AlThI in P-3m1, trigonal by r2SCAN+rVV10 => volume per atom 31 Å^3/atom
Y6PdBi2 in P-62m, hexagonal by r2SCAN+rVV10 => ρλ product along the least favorable axis 71.4 ×10⁻¹⁶ Ω m², current spin polarization 61 %
NiCr2Te6 in P-31m, trigonal by r2SCAN+rVV10 => ΔE_f -0.3 eV/atom
Y2NiAg in Amm2, orthorhombic by DFT-r2SCAN => imaginary part of the interband dielectric function at 3 eV 8.9, imaginary part of the interband dielectric function at 5 eV 4.5